Calculated properties

We ran r2SCAN on K4SeS5 (space group Cm) and found that its mean first-shell distance ⟨R⟩ for the K site is 3.512 Å.